DFT results

At the r2SCAN level, Ti3TaNb4 (space group Immm) shows a minimum Nb–Nb interatomic distance of 2.75 Å, a minimum Ti–Ti interatomic distance of 2.80 Å and a Ta–Nb nearest-neighbor distance of 2.85 Å.
At the r2SCAN level, Ag2NaPO4 (space group I-42m, #121) shows a P–O nearest-neighbor distance of 1.55 Å, an Ag–O nearest-neighbor distance of 2.36 Å and a Na–O nearest-neighbor distance of 2.42 Å.
At the r2SCAN level, beta-Mg3As2 (space group P-3m1, #164) shows a Mg–As nearest-neighbor distance of 2.60 Å.
At the r2SCAN+rVV10 level, Ba2BiAlTe5 (space group Cmc21) shows an Al–Te nearest-neighbor distance of 2.58 Å, a Bi–Te nearest-neighbor distance of 2.97 Å and a Ba–Te nearest-neighbor distance of 3.45 Å.
At the r2SCAN level, WCa2N3 (space group P-1, #2) shows a W–N nearest-neighbor distance of 1.82 Å and a Ca–N nearest-neighbor distance of 2.35 Å.
According to r2SCAN, CuHoAs2 (space group P4/nmm, #129) has a Cu–As nearest-neighbor distance of 2.49 Å, a minimum As–As interatomic distance of 2.73 Å and a Ho–As nearest-neighbor distance of 2.92 Å.
At the r2SCAN+U+rVV10 level, VKI4 (space group P-1, #2) shows a V–I nearest-neighbor distance of 2.75 Å and a K–I nearest-neighbor distance of 3.46 Å.
At the r2SCAN+rVV10 level, C12H13ClN2O4 (space group P-1, #2) shows a H–O nearest-neighbor distance of 0.97 Å, a H–N nearest-neighbor distance of 1.03 Å, a C–H nearest-neighbor distance of 1.08 Å, a C–N nearest-neighbor distance of 1.32 Å, a C–O nearest-neighbor distance of 1.34 Å and a minimum C–C interatomic distance of 1.37 Å.
At the r2SCAN level, TlCuS2O8 (space group P-3, #147) shows a S–O nearest-neighbor distance of 1.46 Å, a Cu–O nearest-neighbor distance of 1.98 Å and a Tl–O nearest-neighbor distance of 2.94 Å.
According to r2SCAN, AuCuPd2 (space group R3m, #160) has a Pd–Cu nearest-neighbor distance of 2.60 Å and a minimum Au–Au interatomic distance of 2.78 Å.
According to r2SCAN+U+rVV10, ZnMn3O7 (space group R-3) has a Mn–O nearest-neighbor distance of 1.85 Å and a Zn–O nearest-neighbor distance of 1.94 Å.
According to r2SCAN, GaY6Si2 (space group Immm, #71) has a minimum Si–Si interatomic distance of 2.37 Å, an Y–Si nearest-neighbor distance of 2.86 Å and an Y–Ga nearest-neighbor distance of 3.07 Å.